Calculated properties

near-interface N dangling bond with two N-Si back bonds in a nitrided-SiO2/Si(001) stack, 1.9 Å into the amorphous SiO2 from interface 2, total charge +1, reaction: N-H → bare N + H in a nearby bond; HISS + transition-state theory with a kT/h prefactor (remark: one path at one site in one model; a carrier stays in the bands, so the reacting atoms have another charge; not checked against measurements); log10 of the zero-point-corrected forward rate per second (at 125 °C) -39.0; log10 of the zero-point-corrected forward rate per second (at 400 °C) -17.6; log10 of the zero-point-corrected reverse rate per second (at 125 °C) 1.0; log10 of the zero-point-corrected reverse rate per second (at 400 °C) 6.1
α-cristobalite SiO2(101) with 4.9 single silanols per nm², band of the symmetric C-H stretch of CH3 bonded to N (4 modes per cell) at the reacting site after the step O-H* + HfCp(NMe2)3 → O-Hf(C5H5)(NMe2)2* + HNMe2, 1.6 nm² cell; PBEsol (remark: the product may have lower forms); mean length of the stretching bonds 1.110 Å
freestanding HfO2 membrane with (110) faces and 8 cation layers, derived from the monoclinic P21/c polymorph, clean film held at +1.5% biaxial lattice strain; r2SCAN on r2SCAN+rVV10 geometries (remark: not checked against measurements); surface energy (mean of both faces, relative to the equally strained crystal) 1.61 J/m²; energy relative to the bulk monoclinic (P21/c) phase without strain 500.2 meV per cation; energy of the equally strained crystal that it was cut from relative to the bulk monoclinic (P21/c) phase without strain 9.9 meV per cation; magnitude of the difference between its faces' vacuum levels 0.00 eV
SiH3N(C(CH3)(NCH3))(CH3)(ads) on Ru(10-15); detailed balance with unit sticking on optB88-vdW//rev-vdW-DF2 (remark: the same calculation in rev-vdW-DF2 missed its lab check on binding energies); log10 of the desorption rate constant in s⁻¹ (200 °C) -25.7; log10 of the desorption rate constant in s⁻¹ (300 °C) -17.5; log10 of the desorption rate constant in s⁻¹ (400 °C) -11.8